Computed values

freestanding ZrO₂ membrane with (011) faces and 8 cation layers, derived from the polar oIII polymorph (Pca2_1), polar c axis, coverage of 2 H₂O per 38 Å² on each face by one-shot HSE06 on r²SCAN+rVV10 orbitals and geometries (remark: the same calculation in r2SCAN+rVV10 missed its lab check; includes the effect of the field from its faces' net charge; it may have no barrier to the lower form; rough, as the bare film leaves this phase; only metastable) → energy change from the bare film (per H2O taken up, negative if favorable) -0.986 eV
freestanding HfO₂ membrane with (001) faces and 4 cation layers, derived from the polar oIII polymorph (Pca2_1), polar c axis, coverage of 2 H₂O per 26 Å² on each face by r²SCAN+rVV10 (remark: this method missed its lab check; includes the effect of the field from its faces' net charge; it may have no barrier to the lower form; rough, as the bare film leaves this phase; only metastable) → energy change from the bare film (per H2O taken up, negative if favorable) -1.543 eV